{"compound": "SrCaN2", "space_group": "C2/m", "method": "DFT (r2SCAN)", "bulk modulus B0 [GPa]": 55}
{"compound": "NiPd6Ga2", "space_group": "Fmmm", "method": "DFT (r2SCAN)", "bulk modulus B0 [GPa]": 169}
{"compound": "Sc5Zr4Ag", "space_group": "P4/mmm", "method": "DFT (r2SCAN)", "bulk modulus B0 [GPa]": 73}
{"compound": "MgRhIrGa", "space_group": "F-43m", "method": "DFT (r2SCAN)", "bulk modulus B0 [GPa]": 192}